Simulation summary

| crystal | case | functional | remark | log10 of the equilibrium fractional coverage by the intact molecule at 250 °C, ignoring reactions |
|---|---|---|---|---|
| clean C54-TiSi2(001) | H2O adsorbed on a full inhibitor layer of ethanol (bound by EtOH → C2H5O* + H*; 5.1 per nm²), surface cell area 1.57 nm², p = 10 Pa | transition-state theory on rev-vdW-DF2//r2SCAN+rVV10 | r2SCAN+rVV10 missed its lab check on layers' densities and losses; the reference surface relaxed to a lower form; the slab has a lower form | -8.2 |
| α-cristobalite SiO2(101) slab terminated with NH2 at 4.9 groups/nm² | bis(cyclopentadienyl)ruthenium adsorbed, surface cell area 1.63 nm², p = 10 Pa | transition-state theory on ωB97M-V//r2SCAN+rVV10 | not checked against measurements; the slab has a lower form; the surface is metastable, as it has a lower form | -5.1 |
| TiN (100), bare | Mo(CO)6 adsorbed on a full inhibitor layer of HCOOH (bound by HCOOH → CHO2* + ½ H2; 5.6 per nm²), surface cell area 1.78 nm², p = 10 Pa | transition-state theory on rev-vdW-DF2//r2SCAN+rVV10 | not checked against measurements; its electronic state is in doubt; with estimated vibrations | -11.1 |
| clean Cu(111) surface | (ethylcyclopentadienyl)(pyrrolyl)ruthenium adsorbed on a full inhibitor layer of butanethiol (bound by BuSH → C4H9S* + ½ H2; 6.1 per nm²), less one molecule per cell,, surface cell area 1.48 nm², p = 10 Pa | transition-state theory on optB88-vdW//r2SCAN+rVV10 | not checked against measurements; with estimated vibrations | -6.6 |
| clean Ir(111) surface | bis(cyclopentadienyl)ruthenium adsorbed, surface cell area 1.02 nm², p = 10 Pa | transition-state theory on optB88-vdW//r2SCAN+rVV10 | not checked against measurements; crowded by its periodic images; the adsorbed molecule has a nearly broken bond | 0.0 |
| amorphous HfO2 surface with an OH density of 6.7 nm⁻² | (cyclopentadienyl)trimethoxohafnium adsorbed on a full inhibitor layer of butanethiol (bound by BuSH + OH* → C4H9S* + H2O; 3.3 per nm²), surface cell area 1.19 nm², p = 10 Pa | transition-state theory on ωB97M-V//r2SCAN+rVV10 | not checked against measurements; one patch of a glass that a learned potential made; with estimated vibrations | -7.3 |
| H/Si(110) (1 H on each first-layer Si) | MoOCl4 adsorbed, surface cell area 1.25 nm², p = 10 Pa | transition-state theory on rev-vdW-DF2//r2SCAN+rVV10 | not checked against measurements; an electron probably moves on adsorption | -7.4 |
| amorphous TiO2 with adsorbed O-MoH(C5H5)2* (OH density 4.1 per nm²) from the reaction of molybdenocene dihydride with O-H* that releases H2 | H2 adsorbed, surface cell area 1.46 nm², p = 10 Pa | transition-state theory on rev-vdW-DF2//r2SCAN+rVV10 | not checked against measurements; one patch of a glass that a learned potential made | -7.1 |
| amorphous RuO2 film on Ru(0001) bearing 3.8 OH/nm² (model of the native oxide on Ru) | bis(ethylcyclopentadienyl)ruthenium adsorbed on a full inhibitor layer of acetic acid (bound by AcOH + OH* → C2H3O2* + H2O; 3.8 per nm²), surface cell area 1.57 nm², p = 10 Pa | transition-state theory on optB88-vdW//r2SCAN+rVV10 | not checked against measurements; its electronic state is in doubt; one patch of a glass that a learned potential made; with estimated vibrations | -2.1 |
| clean Mo(110) surface | dicarbonyl(methylcyclopentadienyl)(nitrosyl)molybdenum adsorbed on a full inhibitor layer of aniline (bound by aniline → C6H6N* + ½ H2; 2.6 per nm²), surface cell area 1.54 nm², p = 10 Pa | transition-state theory on optB88-vdW//r2SCAN+rVV10 | not checked against measurements; with estimated vibrations | -6.7 |
| amorphous Si2N2O substrate exposing 1.7 NH2, 3.4 OH and 3.4 NH sites per square nanometer | tetrakis(dimethylamido)hafnium adsorbed on a full inhibitor layer of (dimethylamino)trimethylsilane (bound by SiMe3(NMe2) + H* → SiC3H9* + C2H7N; 2.5 per nm²), surface cell area 1.18 nm², p = 10 Pa | transition-state theory on rev-vdW-DF2//r2SCAN+rVV10 | not checked against measurements; one patch of a glass that a learned potential made; the slab has a lower form; with estimated vibrations | -10.9 |
| hydroxylated hexagonal La2O3(0001), with 10.0 OH per nm² | tricarbonyl(2,3-dimethylbutadiene)ruthenium adsorbed, 1.20 nm² cell, gas at 10 Pa | transition-state theory on ωB97M-V//r2SCAN+rVV10 | not checked against measurements; the slab has a lower form; the surface has many forms, and lower ones may exist | -6.5 |